Simulation summary

Compound; Space group; Case; Theory; Remark; Result
La2IrSn8; Cmmm; substitutional bismuth on the tin site (BiSn) (site 2 of 3), substituted fraction x = 1/24; BEEF-vdW; -; DOS within ~0.4 eV of E_F 0.480 states/eV per atom
CaRuPtSi2; I-4m2; neutral calcium on the platinum site (CaPt), 25-atom supercell, elemental reference states; MACE-MPA-0 (machine-learned potential); -; defect formation enthalpy ΔH_f 4.0 eV
PdRh2PtAg2; C2/m; -; HSE06; -; calculated VBM–CBM gap 0.0 eV
Ti2Pt(100); I4/mmm; 7.8 Å thick; PET-MAD-S 1.6 (machine-learned potential); -; γ_surf 2.5 J m-2
YScSi(100); I4/mmm; 4.2 Å thick; r2SCAN+D3(BJ); -; γ_surf 1.4 J m-2
strontium metaantimonate; C2/m; -; PET-OMAD-S+D3(BJ) (machine-learned potential); -; "Hill-averaged shear modulus G_H 43.85 GPa; Young's modulus (Voigt–Reuss–Hill average) 112.9 GPa; ν_VRH 0.287; longitudinal wave speed c_L in a polycrystal 5.241 km s⁻¹; polycrystalline shear wave velocity 2.865 km s⁻¹; Debye temperature (elastic) 387.8 K"
YIrSi(010); Pnma; 4.2 Å thick; r2SCAN+SOC; doubtful: it includes the strain energy of another functional's geometry; γ_surf 1.6 J m-2
Rb2HgGeSe4; -; (001)-oriented film, around 14 Å in thickness, indices relative to the ordered structure's axes, outermost Se exchanged for Te; HSEsol; doubtful: the cells may differ in a second way, such as a distortion that only some of them made, so their differences needn't come from the stated change; ionization potential 4.8 eV
InGa5Sb6; P3m1; neutral gallium-site vacancy (VGa) (site 5 of 5), 36-atom supercell, elemental reference states; HSE06; doubtful: it includes the strain energy of another functional's geometry; defect formation enthalpy ΔH_f 2.9 eV
Fe2Zn2OTe3; P2221; -; r²SCAN; doubtful: it relaxed to a cell whose proportions differ from the given one's by over 8%; "DOS within ~0.4 eV of E_F 0.259 states/eV per atom; highest spin moment of any atom 3.248 μ_B"
CrIrGa2; Fm-3m; -; HSE06; -; net magnetization 0.8 μB/atom
Sc8P3S4; C2/m; neutral phosphorus-site vacancy (VP) (site 2 of 2), periodic cell with 30 atoms; HSEsol; -; DOS within ~0.4 eV of E_F 0.362 states/eV per atom
MgSc4Ir2Cu; R-3m; neutral iridium-site vacancy (VIr), periodic cell with 32 atoms; HISS; -; DOS within ~0.4 eV of E_F 0.478 states/eV per atom
FeCo3Si4; R3; neutral iron-site vacancy (VFe), periodic cell with 32 atoms; PBEsol; -; "DOS within ~0.4 eV of E_F 0.558 states/eV per atom; spin polarization around the Fermi energy -7.51 %; highest spin moment of any atom 0.178 μ_B"
NaClF2; R-3m; -; PET-MAD-S 1.6+D3(BJ) (machine-learned potential); -; formation enthalpy -1.8 eV per atom
BeHg2Te3(100); Cmc21; 6.5 Å thick; PBEsol; -; CBM depth below vacuum 3.8 eV
LaRh2ZnSi; P4/nmm; neutral silicon-site vacancy (VSi), 30-atom supercell, elemental reference states; r2SCAN+rVV10+SOC; doubtful: it includes the strain energy of another functional's geometry; defect formation enthalpy ΔH_f 3.8 eV
TaMo3Se8; Pm; substitutional bismuth on the molybdenum site (BiMo) (site 3 of 3), substituted fraction x = 1/6; PET-OMat-S (machine-learned potential); doubtful: it includes the strain energy of another functional's geometry; energy of substitution 3.8 eV
Mg3Cd2Zn2O7; Cm; neutral Mg vacancy (site 1 of 3), 42-atom cell; r²SCAN; -; "average outward movement of the atoms coordinating the defect site 0.284 Å; maximum host-atom displacement 0.346 Å"
Nb2Sn(001); I4/mmm; 4.5 Å thick; r²SCAN; -; γ_surf 2.7 J m-2
Mg3La2YAg3; Amm2; -; BEEF-vdW; -; formation enthalpy -0.3 eV per atom
TlFeBr3(001); Pnma; 7.5 Å thick; PBEsol+DMFT; -; "max. long-lived d moment (PM state) 3.883 μ_B; maximum equal-time d-shell moment 3.899 μ_B"
Y3RuGa3Ge2(10-10); P-62m; 6.0 Å thick; r²SCAN; -; DOS within ~0.2 eV of E_F 0.592 states/eV per atom
Ta6Nb; R-3; -; SevenNet-0 (machine-learned potential); -; wavenumber of the lowest-lying optical phonon at the Brillouin zone centre (negative if imaginary) 57.04 cm⁻¹